1. tetragonal BaPd2InGe (space group P4/nmm, No. 129): r2SCAN meta-GGA heat of formation -0.70 eV atom⁻¹
2. monoclinic Cs2Tl3I4Br (space group C2/m, No. 12): DFT (PBEsol) heat of formation -1.14 eV atom⁻¹
3. CoPt2O6 (space group P-31m): DFT (PBEsol) heat of formation -0.56 eV atom⁻¹
4. AlGa5Si6P6 (space group Cm): DFT-LDA (remark: doubtful: it includes the strain energy of another functional's geometry) heat of formation -0.28 eV atom⁻¹
5. tetragonal Ni6AgBi (space group P4/mmm, No. 123): r²SCAN+rVV10 heat of formation 0.24 eV atom⁻¹
6. orthorhombic Ta4Mo3Ir (space group Pmmm, No. 47): HSE06 hybrid DFT heat of formation -0.41 eV atom⁻¹
7. trigonal Ca2PbBr6 (space group P-31m, No. 162): DFT-LDA (remark: doubtful: it includes the strain energy of another functional's geometry) heat of formation -1.96 eV atom⁻¹
8. orthorhombic Ca3Mg3Ni4O12 (space group Cmmm, No. 65): r2SCAN meta-GGA heat of formation -1.96 eV atom⁻¹
9. Co2NiCu (space group I-4m2): r2SCAN meta-GGA (remark: doubtful: it includes the strain energy of another functional's geometry) heat of formation 0.08 eV atom⁻¹
10. tetragonal Pt3AgGa2 (space group P4/mmm, No. 123): PET-MAD-S 1.6 (machine-learned potential) heat of formation -0.48 eV atom⁻¹
11. monoclinic V2MnSn2Si4 (space group C2, No. 5): PET-OMat-S (machine-learned potential) heat of formation -0.01 eV atom⁻¹
12. monoclinic Mg3SbAs5 (space group Cc, No. 9): r2SCAN meta-GGA heat of formation -0.34 eV atom⁻¹
13. orthorhombic ZrTiTaGe2 (space group Cmmm, No. 65): HSE06 hybrid DFT heat of formation -0.74 eV atom⁻¹
14. tetragonal LiCuGa2Se4 (space group I-42m, No. 121): PBEsol+D3 heat of formation -0.66 eV atom⁻¹
15. CaCuBi (space group Pnma): r2SCAN meta-GGA (remark: doubtful: it relaxed to a cell whose proportions differ from the given one's by over 8%) heat of formation -0.57 eV atom⁻¹
16. rhombohedral NaF3 (space group R-3m, No. 166): r2SCAN meta-GGA heat of formation -1.50 eV atom⁻¹
17. hexagonal Zr3Ni4Si2 (space group P-62m, No. 189): r²SCAN+rVV10 heat of formation -0.71 eV atom⁻¹
18. rhombohedral YNi2CuGa4 (space group R-3m, No. 166): r2SCAN meta-GGA heat of formation -0.42 eV atom⁻¹
19. orthorhombic Nb3CoRu2Si3 (space group Amm2, No. 38): optB88-vdW (remark: doubtful: it includes the strain energy of another functional's geometry) heat of formation -0.55 eV atom⁻¹
20. tetragonal TbTiSi (space group P4/nmm, No. 129): MACE-MPA-0 (machine-learned potential) heat of formation -0.67 eV atom⁻¹
21. monoclinic Mg2Hg2Te3Se (space group Pm, No. 6): r2SCAN meta-GGA heat of formation -0.68 eV atom⁻¹
22. orthorhombic Cs2KLi3Se3O12 (space group Imm2, No. 44): HSE06 hybrid DFT heat of formation -1.46 eV atom⁻¹
23. rhombohedral Cd2In2O5 (space group R3m, No. 160): HSE06 hybrid DFT heat of formation -1.31 eV atom⁻¹
24. In3PAs2 (space group Pm): MACE-MPA-0 (machine-learned potential) heat of formation -0.24 eV atom⁻¹